Calculated properties

| Compound | Symmetry | Case | Theory | Result |
|---|---|---|---|---|
| orthorhombic gallium aluminum nitride Ga2AlN3 | #44 | - | DFT-r2SCAN | average second-order on-site IFC of Ga atoms 305 N/m; average second-order on-site IFC of Al atoms 349 N/m; average second-order on-site IFC of N atoms 322 N/m |
| monoclinic barium indium arsenide Ba3In2As4 | #15 | at a temperature of 600 K | r2SCAN+rVV10 | cubic-to-harmonic force ratio in percent at classical thermal displacements 28; Γ_4ph as a percentage of Γ_total for heat-carrying phonons 19; percentage of lattice thermal conductivity from wave-like tunnelling 29 |
| monoclinic calcium selenide Ca6Se5 | #12 | - | r2SCAN+rVV10 | average Ca vibrational frequency ω_av 170 1/cm; average Se vibrational frequency ω_av 129 1/cm |
| tetragonal TiGeSb | #129 | - | PBEsol+SOC | ħω_ph at 50% of cumulative ρ(77 K) 15 meV |